Computed values

AMSET without the carriers' screening of phonons (r2SCAN's bands fitted to HSE06's, with spin-orbit coupling) run on LiGaTeS in I212121, #24 finished: relative contribution of polar optical phonons to electron scattering in the pure crystal at 600 K = 95 %, n-type power factor anisotropy at 600 K (AMSET, best-axis peak over worst-axis value at the same doping) = 1.8, maximum n-type power factor along the best axis at 600 K (AMSET) = 9.4 μW/(cm K²), electron conductivity σn at 600 K (10¹⁹ electrons/cm³, AMSET) = 39 S/cm, AMSET carrier mobility at an n-type doping level of 10¹⁹ cm⁻³ and T = 600 K = 24 cm²/Vs
AMSET without the carriers' screening of phonons (r2SCAN's bands fitted to HSE06's, with spin-orbit coupling) run on ScSI in Pmmn finished: relative contribution of polar optical phonons to electron scattering in the pure crystal at 600 K = 94 %, n-type power factor anisotropy at 600 K (AMSET, best-axis peak over worst-axis value at the same doping) = 108.6, maximum n-type power factor along the best axis at 600 K (AMSET) = 27.8 μW/(cm K²), electron conductivity σn at 600 K (10¹⁹ electrons/cm³, AMSET) = 3 S/cm, AMSET carrier mobility at an n-type doping level of 10¹⁹ cm⁻³ and T = 600 K = 2 cm²/Vs
AMSET without the carriers' screening of phonons (r2SCAN's bands fitted to HSE06's, with spin-orbit coupling) run on AgZn2GaSe2S2 in Cm, #8 finished: relative contribution of polar optical phonons to electron scattering in the pure crystal at 600 K = 96 %, n-type power factor anisotropy at 600 K (AMSET, best-axis peak over worst-axis value at the same doping) = 1.9, maximum n-type power factor along the best axis at 600 K (AMSET) = 5.5 μW/(cm K²), electron conductivity σn at 600 K (10¹⁹ electrons/cm³, AMSET) = 86 S/cm, AMSET carrier mobility at an n-type doping level of 10¹⁹ cm⁻³ and T = 600 K = 54 cm²/Vs
AMSET without the carriers' screening of phonons (r2SCAN's bands fitted to HSE06's, with spin-orbit coupling) run on (C5H5NBr)(BF4) in C2/c, #15 finished: relative contribution of polar optical phonons to electron scattering in the pure crystal at 600 K = 94 %, n-type power factor anisotropy at 600 K (AMSET, best-axis peak over worst-axis value at the same doping) = 378.5, maximum n-type power factor along the best axis at 600 K (AMSET) = 1.9 μW/(cm K²), electron conductivity σn at 600 K (10¹⁹ electrons/cm³, AMSET) = 0.00 S/cm, AMSET carrier mobility at an n-type doping level of 10¹⁹ cm⁻³ and T = 600 K = 0.0 cm²/Vs
AMSET without the carriers' screening of phonons (r2SCAN's bands fitted to HSE06's, with spin-orbit coupling) run on NbCoSn intermetallic in F-43m, #216 finished: relative contribution of polar optical phonons to electron scattering in the pure crystal at 600 K = 92 %, n-type power factor anisotropy at 600 K (AMSET, best-axis peak over worst-axis value at the same doping) = 1.0, maximum n-type power factor along the best axis at 600 K (AMSET) = 56.9 μW/(cm K²), electron conductivity σn at 600 K (10¹⁹ electrons/cm³, AMSET) = 44 S/cm, AMSET carrier mobility at an n-type doping level of 10¹⁹ cm⁻³ and T = 600 K = 28 cm²/Vs
AMSET without the carriers' screening of phonons (r2SCAN's bands fitted to HSE06's, with spin-orbit coupling) run on BiSb3Te6 in R3m, #160 finished: relative contribution of polar optical phonons to electron scattering in the pure crystal at 600 K = 87 %, n-type power factor anisotropy at 600 K (AMSET, best-axis peak over worst-axis value at the same doping) = 8.7, maximum n-type power factor along the best axis at 600 K (AMSET) = 29.5 μW/(cm K²), electron conductivity σn at 600 K (10¹⁹ electrons/cm³, AMSET) = 351 S/cm, AMSET carrier mobility at an n-type doping level of 10¹⁹ cm⁻³ and T = 600 K = 105 cm²/Vs
AMSET without the carriers' screening of phonons (r2SCAN's bands fitted to HSE06's, with spin-orbit coupling) run on chalcopyrite LiInTe2 in I-42d finished: relative contribution of polar optical phonons to electron scattering in the pure crystal at 600 K = 95 %, n-type power factor anisotropy at 600 K (AMSET, best-axis peak over worst-axis value at the same doping) = 6.6, maximum n-type power factor along the best axis at 600 K (AMSET) = 8.8 μW/(cm K²), electron conductivity σn at 600 K (10¹⁹ electrons/cm³, AMSET) = 43 S/cm, AMSET carrier mobility at an n-type doping level of 10¹⁹ cm⁻³ and T = 600 K = 27 cm²/Vs
AMSET without the carriers' screening of phonons (r2SCAN's bands fitted to HSE06's, with spin-orbit coupling) run on chalcopyrite ZnSiAs2 in I-42d finished: relative contribution of polar optical phonons to electron scattering in the pure crystal at 600 K = 90 %, n-type power factor anisotropy at 600 K (AMSET, best-axis peak over worst-axis value at the same doping) = 1.2, maximum n-type power factor along the best axis at 600 K (AMSET) = 74.1 μW/(cm K²), electron conductivity σn at 600 K (10¹⁹ electrons/cm³, AMSET) = 202 S/cm, AMSET carrier mobility at an n-type doping level of 10¹⁹ cm⁻³ and T = 600 K = 126 cm²/Vs
AMSET without the carriers' screening of phonons (r2SCAN's bands fitted to HSE06's, with spin-orbit coupling) run on strontium phosphide SrP in P-62m, #189 finished: relative contribution of polar optical phonons to electron scattering in the pure crystal at 600 K = 95 %, n-type power factor anisotropy at 600 K (AMSET, best-axis peak over worst-axis value at the same doping) = 15.5, maximum n-type power factor along the best axis at 600 K (AMSET) = 16.4 μW/(cm K²), electron conductivity σn at 600 K (10¹⁹ electrons/cm³, AMSET) = 45 S/cm, AMSET carrier mobility at an n-type doping level of 10¹⁹ cm⁻³ and T = 600 K = 28 cm²/Vs
AMSET without the carriers' screening of phonons (r2SCAN's bands fitted to HSE06's, with spin-orbit coupling) run on ordered CdTe0.75S0.25 in Pmm2, #25 finished: relative contribution of polar optical phonons to electron scattering in the pure crystal at 600 K = 96 %, n-type power factor anisotropy at 600 K (AMSET, best-axis peak over worst-axis value at the same doping) = 1.1, maximum n-type power factor along the best axis at 600 K (AMSET) = 4.1 μW/(cm K²), electron conductivity σn at 600 K (10¹⁹ electrons/cm³, AMSET) = 202 S/cm, AMSET carrier mobility at an n-type doping level of 10¹⁹ cm⁻³ and T = 600 K = 126 cm²/Vs
AMSET without the carriers' screening of phonons (r2SCAN's bands fitted to HSE06's, with spin-orbit coupling) run on zinc selenide (ZnSe) in P6222, #180 finished: relative contribution of polar optical phonons to electron scattering in the pure crystal at 600 K = 97 %, n-type power factor anisotropy at 600 K (AMSET, best-axis peak over worst-axis value at the same doping) = 1.0, maximum n-type power factor along the best axis at 600 K (AMSET) = 4.4 μW/(cm K²), electron conductivity σn at 600 K (10¹⁹ electrons/cm³, AMSET) = 219 S/cm, AMSET carrier mobility at an n-type doping level of 10¹⁹ cm⁻³ and T = 600 K = 136 cm²/Vs
AMSET without the carriers' screening of phonons (r2SCAN's bands fitted to HSE06's, with spin-orbit coupling) run on Ba3AsP2 in P-62m, #189 finished: relative contribution of polar optical phonons to electron scattering in the pure crystal at 600 K = 95 %, n-type power factor anisotropy at 600 K (AMSET, best-axis peak over worst-axis value at the same doping) = 64.4, maximum n-type power factor along the best axis at 600 K (AMSET) = 25.3 μW/(cm K²), electron conductivity σn at 600 K (10¹⁹ electrons/cm³, AMSET) = 28 S/cm, AMSET carrier mobility at an n-type doping level of 10¹⁹ cm⁻³ and T = 600 K = 17 cm²/Vs